Formula & System & Functional & Remark & Result \\
\hline
amorphous Ga-Zn oxide (Ga:Zn = 5:1) & O atom (bonded to 2 Ga and 1 Zn; 2.61 Å from the defect) at an O vacancy holding one H (charge +1; as H on metal; the missing O was bonded to 2 Ga and 1 Zn; nearest metals Ga at 1.8 Å, Ga at 2.2 Å, Zn at 2.4 Å, Ga at 2.9 Å and Ga at 3.1 Å) & LAK on r2SCAN geometries & such values missed their lab check; a learned potential made the glass & ¹⁷O C_Q 3.17 MHz \\
amorphous In-Ga-Zn oxide (In:Ga:Zn = 2:3:1) & O atom (bonded to 1 In and 2 Ga; 2.81 Å from the defect) at an O vacancy holding one H (charge +1; as H on metal; the missing O was bonded to 1 In, 2 Ga and 1 Zn; nearest metals Ga at 2.0 Å, Zn at 2.1 Å, In at 2.3 Å, Ga at 2.4 Å and Ga at 3.4 Å) & DFT (r2SCAN) & such values missed their lab check; a learned potential made the glass; includes a lasting rearrangement of the glass & ¹⁷O C_Q 5.71 MHz; electric field gradient asymmetry parameter 0.44 \\
amorphous Ga-Zn oxide (Ga:Zn = 1:5) & O atom (bonded to 4 Zn; 3.06 Å from the defect) at an O vacancy holding one H (charge -1; as H on metal; the missing O was bonded to 4 Zn; nearest metals Zn at 1.6 Å, Zn at 1.8 Å, Zn at 1.8 Å, Zn at 2.5 Å and Zn at 3.4 Å) & DFT (r2SCAN) & such values missed their lab check; a learned potential made the glass; metals trap two of the electrons, and in HSE06 such forms are almost never as stable as charge +1; the sign means little, as η is near 1 & ¹⁷O C_Q 3.07 MHz; electric field gradient asymmetry parameter 0.92 \\
a-In-Zn-O (cation ratio In:Zn = 1:1) & O atom (bonded to 2 In and 2 Zn at 1.94 to 2.10 Å), pristine, quenched model 6 & r2SCAN with semicore states & such values missed their lab check; a learned potential made the glass & ¹⁷O C_Q -2.06 MHz \\
amorphous In-Ga-Zn oxide (In:Ga:Zn = 2:1:3) & O atom (bonded to 1 In and 2 Ga; to 2 In and 2 Ga without the defect; 3.69 Å from the defect) at an O vacancy with one H 3.7 Å away (charge +1; as H on metal; the missing O was bonded to 3 In and 2 Zn; the metals nearest to the vacant site are Zn at 2.2 Å, In at 2.2 Å, In at 2.3 Å, In at 2.5 Å and Zn at 2.5 Å) & DFT (r2SCAN) & such values missed their lab check; a learned potential made the glass; the sign means little, as η is near 1 & ¹⁷O C_Q -3.81 MHz; electric field gradient asymmetry parameter 0.90 \\
amorphous form of Ga2O3 & O atom (bonded to 3 Ga; 2.33 Å from the defect) at an O vacancy (charge +2; the missing O was bonded to 4 Ga; nearest metals Ga at 2.1 Å, Ga at 2.2 Å, Ga at 2.3 Å, Ga at 2.5 Å and Ga at 3.4 Å) & LAK on r2SCAN geometries & such values missed their lab check; a learned potential made the glass & ¹⁷O C_Q 7.28 MHz \\
amorphous In-Ga-Zn-O (In:Ga:Zn = 3:1:1) & O atom (bonded to 2 In, 1 Ga and 1 Zn; 3.22 Å from the defect) at an O vacancy holding one H (charge +1; as H on metal; the missing O was bonded to 3 In and 1 Zn; nearest metals In at 2.1 Å, In at 2.2 Å, Zn at 2.6 Å, In at 2.7 Å and Zn at 2.9 Å) & DFT (r2SCAN) & such values missed their lab check; a learned potential made the glass & ¹⁷O C_Q -2.08 MHz; electric field gradient asymmetry parameter 0.77 \\
amorphous In2O3 & O atom (bonded to 4 In at 2.09 to 2.27 Å) (the lower in coupling of 2 such), defect-free, quenched sample 7 & r2SCAN with semicore states & such values missed their lab check; a learned potential made the glass & ¹⁷O C_Q -1.88 MHz \\
amorphous In-Ga-Zn oxide (In:Ga:Zn = 2:1:2) & O atom (bonded to 1 In and 2 Zn at 1.92 to 2.05 Å), defect-free, quenched sample 7 & r2SCAN with semicore states & such values missed their lab check; a learned potential made the glass & ¹⁷O C_Q 5.07 MHz \\
a-In-Zn-O (cation ratio In:Zn = 1:3) & O atom (bonded to 1 In and 2 Zn; to 1 In and 3 Zn without the defect; 3.51 Å from the defect) at an O vacancy (charge 0; the missing O was bonded to 4 Zn; nearest metals Zn at 1.2 Å, Zn at 1.5 Å, Zn at 2.6 Å, Zn at 3.0 Å and Zn at 3.0 Å) & DFT (r2SCAN) & such values missed their lab check; a learned potential made the glass; it may ionize in a larger cell; includes a lasting rearrangement of the glass; the sign means little, as η is near 1 & ¹⁷O C_Q -3.76 MHz; electric field gradient asymmetry parameter 0.99 \\
a-Ga-Zn-O (cation ratio Ga:Zn = 1:1) & O atom (bonded to 2 Ga and 1 Zn; 3.08 Å from the defect) at an O vacancy holding one H (charge -1; as H on metal; the missing O was bonded to 1 Ga and 2 Zn; nearest metals Ga at 1.7 Å, Zn at 2.0 Å, Zn at 2.3 Å, Zn at 2.8 Å and Ga at 3.6 Å) & DFT (r2SCAN) & such values missed their lab check; a learned potential made the glass; it may ionize in a larger cell; metals trap two of the electrons & ¹⁷O C_Q 4.92 MHz; electric field gradient asymmetry parameter 0.40 \\
a-In-Ga-O (cation ratio In:Ga = 3:1) & O atom (of a hydroxyl; neighbours Ga at 2.00 Å (which has 6 O), In at 2.14 Å (6 O); H at 0.979 Å; 0.98 Å from the defect) at interstitial H (charge +1; as a hydroxyl; nearest metals Ga at 2.5 Å, In at 2.5 Å, Ga at 2.7 Å, In at 2.7 Å and Ga at 3.0 Å) & DFT (r2SCAN) & such values missed their lab check; a learned potential made the glass; includes a lasting rearrangement of the glass; the sign means little, as η is near 1 & ¹⁷O C_Q 5.59 MHz; electric field gradient asymmetry parameter 0.79 \\
a-Ga-Zn-O (cation ratio Ga:Zn = 1:2) & O atom (bonded to 1 Ga and 2 Zn; 1.71 Å from the defect) at interstitial H (charge -1; as a hydroxyl; nearest metals Zn at 2.4 Å, Zn at 2.4 Å, Zn at 2.4 Å, Zn at 2.7 Å and Ga at 2.9 Å) & DFT (r2SCAN) & such values missed their lab check; a learned potential made the glass; it may ionize in a larger cell; metals trap two of the electrons, and in HSE06 such forms are almost never as stable as charge +1; includes a lasting rearrangement of the glass & ¹⁷O C_Q 3.18 MHz; electric field gradient asymmetry parameter 0.35 \\
amorphous In-Ga-Zn-O (In:Ga:Zn = 1:1:4) & O atom (bonded to 2 Ga and 1 Zn; 2.80 Å from the defect) at an O vacancy holding one H (charge +1; as H on metal; the missing O was bonded to 1 In, 1 Ga and 2 Zn; nearest metals Ga at 1.8 Å, Zn at 2.0 Å, In at 2.5 Å, Zn at 2.6 Å and Ga at 3.2 Å) & DFT (r2SCAN) & such values missed their lab check; a learned potential made the glass; the sign means little, as η is near 1 & ¹⁷O C_Q 3.89 MHz; electric field gradient asymmetry parameter 0.91 \\
a-In-Ga-O (cation ratio In:Ga = 1:1) & O atom (bonded to 1 In and 2 Ga; 3.84 Å from the defect) at interstitial H (charge -1; as a hydroxyl; nearest metals Ga at 2.4 Å, In at 2.5 Å, In at 2.6 Å, Ga at 3.1 Å and In at 3.2 Å) & DFT (r2SCAN) & such values missed their lab check; a learned potential made the glass; metals trap two of the electrons, and in HSE06 such forms are almost never as stable as charge +1; includes a lasting rearrangement of the glass & ¹⁷O C_Q 3.86 MHz; electric field gradient asymmetry parameter 0.29 \\
a-In-Ga-O (cation ratio In:Ga = 1:2) & O atom (bonded to 3 Ga at 1.87 to 2.02 Å), pristine, quenched model 6 & LAK on r2SCAN geometries & such values missed their lab check; a learned potential made the glass & ¹⁷O C_Q 5.02 MHz \\
amorphous In-Ga-Zn-O (In:Ga:Zn = 1:3:6) & O atom (bonded to 1 Ga and 2 Zn; to 1 Ga and 3 Zn without the defect; 3.21 Å from the defect) at interstitial H (charge -1; as H on metal; nearest metals Zn at 1.6 Å, Zn at 1.8 Å, Ga at 2.5 Å, Zn at 3.1 Å and Zn at 3.3 Å) & DFT (r2SCAN) & such values missed their lab check; a learned potential made the glass; usually not the lowest form at this charge & ¹⁷O C_Q 3.20 MHz; electric field gradient asymmetry parameter 0.70 \\
a-In-Ga-O (cation ratio In:Ga = 1:5) & O atom (bonded to 1 In and 2 Ga; 2.87 Å from the defect) at an O vacancy (charge 0; the missing O was bonded to 3 Ga; nearest metals Ga at 1.4 Å, Ga at 1.7 Å, Ga at 2.8 Å, Ga at 3.1 Å and Ga at 3.3 Å) & LAK on r2SCAN geometries & such values missed their lab check; a learned potential made the glass; includes a lasting rearrangement of the glass & ¹⁷O C_Q 5.71 MHz \\
a-In-Zn-O (cation ratio In:Zn = 5:1) & O atom (bonded to 2 In and 1 Zn; to 3 In and 1 Zn without the defect; 2.89 Å from the defect) at an O vacancy holding two H (charge 0; as two H on metals; the missing O was bonded to 2 In and 1 Zn; nearest metals Zn at 2.0 Å, In at 2.2 Å, In at 2.5 Å, Zn at 2.7 Å and In at 3.5 Å) & HSE06 on r2SCAN geometries & such values missed their lab check; a learned potential made the glass; includes a lasting rearrangement of the glass & ¹⁷O C_Q 4.01 MHz \\
amorphous In-Ga-Zn-O (In:Ga:Zn = 1:1:2) & O atom (bonded to 1 In, 1 Ga and 2 Zn; 3.23 Å from the defect) at interstitial H (charge +1; as a hydroxyl; nearest metals Zn at 2.4 Å, Zn at 2.6 Å, Zn at 2.8 Å, Ga at 2.9 Å and In at 3.0 Å) & LAK on r2SCAN geometries & such values missed their lab check; a learned potential made the glass; includes a lasting rearrangement of the glass & ¹⁷O C_Q 3.81 MHz \\
a-In-Zn-O (cation ratio In:Zn = 2:1) & O atom (bonded to 2 In and 2 Zn; 3.60 Å from the defect) at an O vacancy holding one H (charge +1; as H on metal; the missing O was bonded to 3 In and 1 Zn; nearest metals In at 2.3 Å, In at 2.4 Å, In at 2.4 Å, Zn at 2.7 Å and In at 2.9 Å) & LAK on r2SCAN geometries & such values missed their lab check; a learned potential made the glass; the structure isn't a minimum in HSE06; includes a lasting rearrangement of the glass; the sign means little, as η is near 1 & ¹⁷O C_Q -2.88 MHz \\
a-In-Ga-O (cation ratio In:Ga = 2:1) & O atom (bonded to 2 In and 2 Ga at 1.97 to 2.18 Å), pristine, quenched model 3 & r2SCAN with semicore states & such values missed their lab check; a learned potential made the glass & ¹⁷O C_Q -2.10 MHz \\
amorphous In-Ga-Zn-O (In:Ga:Zn = 1:4:1) & O atom (bonded to 1 In and 2 Ga; to 1 In, 1 Ga and 1 Zn without the defect; 3.44 Å from the defect) at interstitial H (charge -1; as a hydroxyl; nearest metals Zn at 2.4 Å, Ga at 2.5 Å, Zn at 2.6 Å, Ga at 2.6 Å and In at 3.1 Å) & HSE06 on r2SCAN geometries & such values missed their lab check; a learned potential made the glass; metals trap two of the electrons, and in HSE06 such forms are almost never as stable as charge +1; includes a lasting rearrangement of the glass & ¹⁷O C_Q 6.23 MHz \\
amorphous In-Ga-Zn oxide (In:Ga:Zn = 5:1:6) & O atom (bonded to 1 In, 1 Ga and 1 Zn at 1.85 to 2.14 Å), defect-free, quenched sample 7 & LAK on r2SCAN geometries & such values missed their lab check; a learned potential made the glass & ¹⁷O C_Q 4.05 MHz \\
a-In-Zn-O (cation ratio In:Zn = 1:5) & O atom (bonded to 4 Zn at 1.93 to 2.49 Å), pristine, quenched model 3 & r2SCAN with semicore states & such values missed their lab check; a learned potential made the glass & ¹⁷O C_Q 3.41 MHz \\
amorphous In-Ga-Zn-O (In:Ga:Zn = 3:2:1) & O atom (bonded to 3 In and 1 Zn; 3.00 Å from the defect) at interstitial H (charge -1; as H on metal; nearest metals Ga at 1.6 Å, Zn at 1.8 Å, Ga at 2.9 Å, Ga at 3.2 Å and In at 3.4 Å) & DFT (r2SCAN) & such values missed their lab check; a learned potential made the glass; usually not the lowest form at this charge & ¹⁷O C_Q -2.17 MHz; electric field gradient asymmetry parameter 0.69 \\
amorphous InGaZnO4 (cooled at 3 K/ps) & O atom (bonded to 1 In, 2 Ga and 1 Zn; to 1 In, 1 Ga and 2 Zn without the defect; 3.98 Å from the defect) at an O vacancy (charge +2; the missing O was bonded to 2 In and 1 Ga; nearest metals In at 2.0 Å, Ga at 2.1 Å, Ga at 2.5 Å, In at 2.7 Å and Ga at 3.3 Å) & LAK on r2SCAN geometries & such values missed their lab check; a learned potential made the glass & ¹⁷O C_Q 2.78 MHz \\
amorphous In-Ga-Zn oxide (In:Ga:Zn = 10:1:1) & O atom (bonded to 3 In and 1 Ga; 3.32 Å from the defect) at an O vacancy holding one H (charge -1; as H on metal; the missing O was bonded to 4 In; nearest metals In at 1.7 Å, In at 1.9 Å, In at 2.6 Å, In at 2.6 Å and In at 4.0 Å) & HSE06 on r2SCAN geometries & such values missed their lab check; a learned potential made the glass; it may ionize in a larger cell; metals trap two of the electrons, and in HSE06 such forms are almost never as stable as charge +1 & ¹⁷O C_Q 1.59 MHz \\
amorphous In-Ga-Zn-O (In:Ga:Zn = 3:1:2) & O atom (bonded to 3 In and 1 Zn; to 4 In without the defect; 3.74 Å from the defect) at interstitial H (charge -1; as H on metal; nearest metals Zn at 1.6 Å, Zn at 1.8 Å, Zn at 3.0 Å, Zn at 3.6 Å and Ga at 3.7 Å) & LAK on r2SCAN geometries & such values missed their lab check; a learned potential made the glass; usually not the lowest form at this charge; includes a lasting rearrangement of the glass & ¹⁷O C_Q 2.10 MHz \\
amorphous In-Ga-Zn oxide (In:Ga:Zn = 1:2:1) & O atom (bonded to 1 In, 1 Ga and 2 Zn; 2.68 Å from the defect) at interstitial H (charge -1; as H on metal; nearest metals Ga at 1.6 Å, Zn at 2.6 Å, Ga at 2.8 Å, Zn at 2.9 Å and In at 3.0 Å) & DFT (r2SCAN) & such values missed their lab check; a learned potential made the glass; usually not the lowest form at this charge; includes a lasting rearrangement of the glass & ¹⁷O C_Q -3.03 MHz; electric field gradient asymmetry parameter 0.70 \\